Q: What does DFT (r2SCAN) give for Ba2STe (R-3m) (lattice parameters set to Pb2STe values)?
A: The calculated band gap is 1.41 eV.

Q: What does DFT-PBEsol give for BaCa2F6 (Immm)?
A: The elastic Debye temperature is 368.9 K.

Q: What does DFT-PBEsol give for OsAlO4 (P2_1/c)?
A: The magnetic moment is 0.10 μB per atom.

Q: What does PBEsol+SOC give for BaSr4Ca (P4/mmm)?
A: The density of states within about 0.2 eV of the Fermi level is 1.214 states/eV per atom.

Task: estimate the DFT-PBEsol result for Cu3VS3Se (R3m) (+1.5% strain applied along the [11-20] axis) (remark: without LO-TO splitting).
Answer: highest zone-center phonon 444 cm⁻¹

Task: estimate the DFT-PBEsol result for InAl5N4As2 (R3) (+1.6% (0001) biaxial strain).
Answer: lowest optical phonon at the zone centre (negative if imaginary) 90.00 cm⁻¹, mean electronic relative permittivity 7.266 and long-wavelength refractive index (mean over directions) 2.696

Q: What does PET-MAD-S 1.6 (machine-learned potential) give for CsRbAuP (Ama2)?
A: The volume is 33.3 Å³ per atom.

Q: What does mBEEF give for Cs4AuIBrCl (P2/m)?
A: The volume is 51.6 Å³ per atom.

Q: What does DFT (LDA) give for HfIrPdIn (F-43m)?
A: The formation energy is -0.69 eV per atom.

Task: estimate the DFT-PBEsol result for Ga4NP2As (R3m) (under 6 GPa pressure).
Answer: volume 17.4 Å³ per atom

Q: What does DFT (r2SCAN) give for Co2Al2Ge (C2/m)?
A: The density of states within about 0.4 eV of the Fermi level is 0.591 states/eV per atom and the highest zone-centre vibration of the computed cell is 390.1 cm⁻¹.

Q: What does DFT (r2SCAN) give for Hg2Mg4SeTe5 (P3m1)?
A: The volume is 33.3 Å³ per atom.

Q: What does HSE12 give for Ge2Sn4Se5Te (P3m1)?
A: The calculated smallest direct gap is 0.616 eV.

Q: What does r2SCAN+rVV10 give for Sn2PtS6 (P-3m1)?
A: The lowest optical phonon at the zone centre (negative if imaginary) is 23.60 cm⁻¹.

Q: What does DFT (r2SCAN) give for TaNb3C2P2 (P3m1)?
A: The lowest optical phonon at the zone centre (negative if imaginary) is 110.1 cm⁻¹.

Q: What does hybrid DFT (HSE06) give for Ti4AsSbBi2 (P2/m)?
A: The volume is 21.0 Å³ per atom.

Q: What does SevenNet-0 (machine-learned potential) give for SrMg3SnN4 (Cm) (+2.25% biaxial strain in the (001) plane)?
A: The volume is 14.9 Å³ per atom.

Task: estimate the PBEsol+D3(BJ) result for Rb2CuF5 (P4/mmm) (remark: not the ground state; doubtful: it includes the strain energy of another functional's geometry).
Answer: formation energy -2.15 eV per atom

Q: What does DFT (r2SCAN) give for Mg2Cd3SeS4 (Cm) (remark: without LO-TO splitting)?
A: The highest zone-center phonon is 348 cm⁻¹.

Q: What does DFT (r2SCAN) give for nickel monotelluride (R-3m) (+2% strain applied along the [1-100] axis)?
A: The calculated band gap is 0.00 eV.

Task: estimate the DFT (r2SCAN) result for V3TaN (Pm-3m).
Answer: density of states within about 0.2 eV of the Fermi level 1.039 states/eV per atom, Drude plasma energy (mean over directions) 4.795 eV and resistivity times mean free path, ρλ (mean over directions) 8.079 10⁻¹⁶ Ω m²

Q: What does DFT-PBEsol give for Ga4SnSb2S (I-42m) (remark: without LO-TO splitting)?
A: The highest zone-center phonon is 244 cm⁻¹.

Q: What does DFT-PBEsol give for ScAlRh2 (Fm-3m)?
A: The density of states within about 0.2 eV of the Fermi level is 0.136 states/eV per atom.

Q: What does hybrid DFT (HSE06) give for BaCa2Sb2 (P-3m1)?
A: The calculated smallest direct gap is 2.173 eV.